First-principles data

nickel chlorate (No. 14) by r²SCAN+U → G 16 GPa, Young modulus 40 GPa
Lu3 Mn5 O14 (No. 166) by r²SCAN+U → G 118 GPa, Young modulus 298 GPa
Mo1 Re2 Ti1 (No. 139) by r2SCAN → G 146 GPa, Young modulus 374 GPa
Al1 Ba1 Bi1 O6 Sr1 (No. 216) by r2SCAN → G 96 GPa, Young modulus 238 GPa
Ti2WO7 (C2/m) by r²SCAN+U → G 73 GPa, Young modulus 189 GPa
Al1 O6 Si1 Ti1 Tl1 (No. 88) by r²SCAN+U → G 18 GPa, Young modulus 45 GPa
Sn2GeTe3 (P3m1) by r2SCAN → G 20 GPa, Young modulus 49 GPa
S5 Se1 Zr3 (No. 157) by r²SCAN+rVV10 → G 25 GPa, Young modulus 61 GPa
O3 Sb1 Sr1 (No. 14) by r2SCAN → G 59 GPa, Young modulus 155 GPa
In2 O7 Zn4 (No. 194) by r²SCAN+rVV10 → G 47 GPa, Young modulus 128 GPa
Pb1 Se2 Sn1 (No. 14) by r²SCAN+rVV10 → G 18 GPa, Young modulus 45 GPa
LaHS (P63/mmc) by r2SCAN → G 56 GPa, Young modulus 136 GPa
Ca2AgNi2V2O8(AsO4) (P21/c) by r²SCAN+U → G 43 GPa, Young modulus 114 GPa
Al1 Hf2 Si2 (No. 71) by r2SCAN → G 88 GPa, Young modulus 220 GPa
La3 O1 Rh1 (No. 62) by r2SCAN → G 21 GPa, Young modulus 57 GPa
Cu3 Na5 O12 Ti4 (No. 12) by r²SCAN+U → G 56 GPa, Young modulus 144 GPa
In1 Sb7 Sn4 (No. 156) by r²SCAN+rVV10 → G 13 GPa, Young modulus 33 GPa
Co2 O8 Pt3 (No. 212) by r2SCAN → G 47 GPa, Young modulus 126 GPa
In1 Sb1 Se3 (No. 62) by r²SCAN+rVV10 → G 14 GPa, Young modulus 37 GPa